Computed values

MnCdSeTe (Cm), uniaxial [100] strain of +1.5% by GGA-PBEsol -> highest spin magnetic moment among all atomic sites 3.954 Bohr magnetons, strain energy 0.696 meV/atom, uniaxial stress (+ tensile, − compressive) 0.525 GPa